Computed values

Compound & Space group & System & Functional & Remark & Result & observed \\
\hline
dilithium chromate & Cmcm & - & PBEsol & - & mh* (harmonic average over directions) 1.890 m_0 & - \\
Fe₃Co₂Ni & P4/mmm & under -3% of biaxial strain in the (001) plane & PBE & doubtful & lattice parameter c 8.936 angstrom & - \\
HfZrO4 & Pmmn & (010) surface, 7.2 Å film & r2SCAN & - & ionisation energy 6.25 eV & - \\
TaSSe & P6₃mc & sheet, 2 layers & SCAN & - & calculated E_gap 0.00 eV & bulk TaSSe (phase not stated): band gap = 0 eV (a metal, no gap) \\